When BaZr₃O₄F₆ [#225] is calculated with r2SCAN, the C11 is 249 GPa, the C12 is 126 GPa and the C44 is 78.6 GPa. We ran r2SCAN on Pd5InBi2 [I4/mmm] and found that its Vzz(In) is 7.43 ×10²¹ V/m², its In quadrupolar asymmetry parameter ηQ is 0.00, its magnitude of the In quadrupole coupling constant is 139 MHz, its highest ν_NQR(In) is 23.1 MHz, its Vzz(Bi) is -11.3 ×10²¹ V/m² and its Bi quadrupolar asymmetry parameter ηQ is 0.00.